DFT-r2SCAN run on SnNaCsTe5 (I4/mcm, #140) finished: formation energy per atom = -0.61 eV per atom
DFT-r2SCAN run on CrBa2SbO6 (R3m, #160) finished: formation energy per atom = -2.50 eV per atom